{"compound": "a Ge dangling bond (backed by three O) with added H near the interface of nitrided GeO2 on Ge(001)", "system": "5.1 Å into the amorphous GeO2 from interface 1", "method": "HISS", "remark": "one site in one model; shallow levels aren't counted; a lower structure may be missing", "stable charge state throughout the Ge band gap [e]": 0.00}
{"compound": "a Ge dangling bond (backed by two Ge and one O) with P in place of the Ge near the interface of HfO2 on Ge(001)", "system": "0.3 Å into the Ge from interface 2, the lower (001) face of Ge against HfO2", "method": "HISS", "remark": "one site in one model; shallow levels aren't counted", "stable charge state throughout the Ge band gap [e]": 0.00}
{"compound": "Ge dangling bond (backed by two Ge and one O) with added OH near the interface of SiO2 on Ge(001)", "system": "d_int = 0.6 Å (in Ge, from interface #1)", "method": "DFT (r2SCAN)", "remark": "one site in one model; shallow levels aren't counted; a lower structure may be missing", "stable charge state throughout the Ge band gap [e]": 0.00}
{"compound": "a Ge dangling bond (backed by three Ge) with added H near the interface of Al2O3 on Ge(001)", "system": "0.3 Å into the Ge from interface 1, the upper (001) face of Ge against Al2O3", "method": "hybrid DFT (HSE06)", "remark": "one site in one model; shallow levels aren't counted; a lower structure may be missing", "stable charge state throughout the Ge band gap [e]": 0.00}